{"formula": "wurtzite gallium phosphide", "case": "positive charge carriers (holes)", "xc": "HSE06 with spin–orbit coupling", "thermopower S with 1e+18 carriers/cm³ at 600 K [μV K⁻¹]": 574, "thermopower S with 1e+19 carriers/cm³ at 600 K [μV K⁻¹]": 377, "thermopower S with 1e+20 carriers/cm³ at 600 K [μV K⁻¹]": 194, "thermopower S with 1e+21 carriers/cm³ at 600 K [μV K⁻¹]": 71}